Computed values

PBEsol + Boltzmann transport with a constant mean free path run on Ba2Pd5Ge4 (Cmce), DFT-r2SCAN optimised structure, c_0 < a_0 < b_0 (remark: the same calculation in r2SCAN missed its lab check; so anisotropic that a polycrystal's value can lie far from the mean) finished: apparent charge-carrier density from the modulus of the mean Hall constant at 295 K = 3.54 ×10²² cm⁻³, μ_H/λ at 295 K (mean free path λ in nm) = 0.617 cm²/(V s)
optB88-vdW//rev-vdW-DF2 run on CH3CH2CH3(ads) on RhAl(110) with Al/Rh termination (remark: the same calculation in rev-vdW-DF2 missed its lab check) finished: adsorption energy, with more negative values meaning stronger binding = -0.43 eV, formation energy (reference species: CH4(g), H2(g)) = 0.90 eV
LAK on r2SCAN geometries run on amorphous phase of In-Ga-Zn-O with 2:1:3 cation stoichiometry, O atom (bonded to 2 In and 2 Zn; 3.42 Å from the defect) at an O vacancy holding one H (charge +1; as H on metal; the missing O was bonded to 2 In and 2 Zn; nearest metals In at 1.9 Å, Zn at 1.9 Å, In at 2.4 Å, Zn at 2.4 Å and Zn at 3.7 Å) (remark: such values missed their lab check; a learned potential made the glass) finished: ¹⁷O NMR quadrupolar coupling parameter C_Q = -1.22 MHz
RPBE run on N at the Σ5 (310)[001] symmetric tilt grain boundary in bcc Mo, one solute atom per 0.78 nm² (remark: only its sign in r2SCAN was checked against measurements) finished: change in ideal work of separation per segregant atom, Rice-Wang thermodynamic model, segregant remaining at its as-fractured site (negative if embrittling) = -0.96 eV
RPBE-D3//r2SCAN+rVV10 run on HfCp(NMe2)3 adsorbed on chlorinated monoclinic HfO2(-111), with 2.3 terminal Cl and 6.9 bridging Cl per nm², non-dissociative adsorption, θ = 0.76 nm⁻² (remark: not checked against measurements) finished: E_ad (negative values indicate attraction to the surface) = -0.73 eV
r2SCAN ΔSCF on r2SCAN+rVV10 geometries run on clean α-Al2O3(0001), surface Al atom (bonded to 3 O, and to F of the adsorbate; 0.6 Å above the adsorbate-free surface's top heavy atom) beside intact adsorbed MoF6, at a coverage of 0.73/nm² (remark: its lab check passed, but had no case like this; partly dissociated, with a bond stretched by over 18%; its calibration, in a metal, may not carry over; at best metastable, as a reacted form is lower; a bond of the surface opens) finished: Al 2p3/2 core-level binding energy (CLBE, from the surface's pre-adsorption vacuum level, aligned to one measured peak) = 79.49 eV
r2SCAN + T-matrix and Boltzmann transport run on zincblende gallium arsenide (F-43m), Be at the Ga position (BeGa), N_defect = 1e20 cm^-3, charge state -1, free-carrier scattering omitted (remark: this method missed its lab check on dopants that give free carriers; the defect's scattering is probably a little low) finished: lattice thermal conductivity κ_L at 300 K including only the force-constant perturbation of the defect = 39.0 W/mK
optB88-vdW//rev-vdW-DF2 run on transfer of CH2CCH2 from adsorbed Ir(CH2CCH2) to the Ir(211) surface, leaving an Ir adatom (remark: this method puts whole depositions too far uphill) finished: energy of reaction with all species adsorbed separately = 0.09 eV
r2SCAN+rVV10 run on H⁺ attached to O at the 180° (100) DW in polar o-phase ZrO2 (Pca2_1), with the tetragonal pattern reversed and the polar layers in register, charge +1, defect at (0.25, 0.75, 0.25) of the non-polar parent's cell, 3-fold O site, one defect per 51 Å² of wall, wall moving with oxygen crossing the cation plane (remark: not checked against measurements; uncorrected for its images' field, which can attract the wall) finished: energy barrier for the domain wall to step through the defect in the easier direction = 0.000 eV, harder-direction activation barrier for a domain-wall step across the defect = 0.175 eV, overall migration barrier of the domain wall past the defect in the easier direction = 0.392 eV, overall barrier to wall passage through the defect, higher-barrier direction = 0.399 eV
CCSD(T)//PBE0-D3(BJ) run on the gas-phase reaction SeH(NEtMe) → Se + HNEtMe (remark: not checked against measurements) finished: ΔH_rxn at 298 K = 123.3 kJ/mol
transition-state theory on optB88-vdW//r2SCAN+rVV10 run on amorphous Si3N4 surface with 4.3 NH2 nm⁻² and 4.3 NH nm⁻², Hf(NO3)4 adsorbed on a full inhibitor layer of acetylacetone (enol) (bound by Hacac + NH2* → C5H7O2* + NH3; 3.4 per nm²), simulation cell cross-section 1.16 nm² (remark: not checked against measurements; one patch of a glass that a learned potential made; the slab has a lower form; with estimated vibrations) finished: Arrhenius E_a for molecular desorption at 250 °C = 1.62 eV, base-10 logarithm of the rate constant for desorption of the intact molecule in s⁻¹ at 150 °C = 1.3, base-10 logarithm of the rate constant for desorption of the intact molecule in s⁻¹ at 250 °C = 5.0, base-10 logarithm of the rate constant for desorption of the intact molecule in s⁻¹ at 350 °C = 7.5
r2SCAN-D4//PBE0-D3(BJ) run on the gas-phase reaction TaBr5 + HF → TaFBr4 + HBr (remark: not checked against measurements; the reactants first form a complex; the barrier from the reactants' complex may be much higher) finished: one-step barrier height in enthalpy at 298 K with respect to the free reactants = -13.7 kJ/mol